Simulation summary

According to r²SCAN on PBEsol geometries, randomly placed V vacancies in VSi2 in P6222 (5.8 per 100 lattice sites, or 17% of the V sites) has a Fermi-level DOS per atom of 0.38 states/(eV atom).

At the r²SCAN+rVV10 level, coherently strained Pd on Ru(0001) (remark: this method missed its lab check on wetting) shows an average energy per atom to desorb the whole first monolayer as free atoms of 4.91 eV and an E_buried − E_overlayer per film atom, for the first monolayer under the top substrate layer of 1.02 eV.

At the PBEsol on HSE06 geometries level, the (Ga_Si + B_Si) complex in α-quartz SiO2 (charge -1, spin 1/2, about C1 symmetry, nucleus: O with 1 B at 1.44 Å and 1 Si at 1.60 Å, 2.31 Å from the atom with the most spin) shows an isotropic hyperfine interaction with the oxygen-17 nucleus of -1.30 MHz, an anisotropic part b of the ¹⁷O hyperfine interaction (A∥ = a_iso + 2b) of -18.0 MHz, an eQV_zz/h at the ¹⁷O nucleus of -5.32 MHz and a N↑ − N↓ in the atom's Voronoi cell of 0.109 electrons.

At the HSE level, the point defect Al_C in diamond (C) (spin magnetic moments of 1 and 0 μB in charge states 0 and -1, respectively) shows an acceptor ionization energy (0/1−) of 0.90 eV and an Ec − ε(0/1−) of 4.40 eV.